Computed values

PdIr3GeSi (Pmma) by MACE-MPA-0 (machine-learned potential) → bulk modulus B_0 241 GPa
SnGeC2 (Cm), +0.5% biaxial strain in the (001) plane by r²SCAN → electron effective mass m* 0.18 mₑ
InPrPt4 (F-43m), +1% biaxial strain parallel to (001) by MACE-MPA-0 (machine-learned potential) → V/N 19 Å³ per atom
wurtzite AlAs, at the lattice parameters of GaAs by GGA-PBEsol → lowest zone-center optical phonon frequency (negative if imaginary) 65.83 1/cm
BiFe2O6Ti (R3) by GGA-PBE → net spin moment 0.0 μB per atom
AlGa2InO6 (R3) by WC → ΔE_f -2.1 eV atom⁻¹
Ag2CuSb (P3m1), at 2.5 GPa by PBEsol+D3(BJ) → density of electronic states g(E) within roughly 0.2 eV on either side of the Fermi level 0.356 states/eV per atom
CGeOPb (P3m1) by MACE-MPA-0+D3(BJ) (machine-learned potential) → polycrystalline shear modulus in the Voigt-Reuss-Hill approximation 27.27 GPa, modulus of elasticity (Hill average) 74.99 GPa, elastic modulus C11 166.8 GPa, elastic modulus C12 75.23 GPa, elastic modulus C13 61.84 GPa, elastic modulus C33 169.1 GPa
CaCu2Ge2 (I4/mmm) by revPBE → density of electronic states g(E) within roughly 0.2 eV on either side of the Fermi level 0.305 states/eV per atom
BaF6Mn (Cmme) by r²SCAN → maximum local spin moment 3.060 Bohr magnetons
Zn2HfGeO6 (R3) by GGA-PBE → directionally averaged hole effective mass (harmonic mean) 3.503 mₑ, polycrystalline shear modulus in the Voigt-Reuss-Hill approximation 90.44 GPa, modulus of elasticity (Hill average) 233.5 GPa, elastic modulus C11 342.7 GPa, elastic modulus C12 145.9 GPa
C2Ge2Hf5Sn (R3m) by rSCAN (remark: doubtful: it includes the strain energy of another functional's geometry) → ΔE_f -0.1 eV atom⁻¹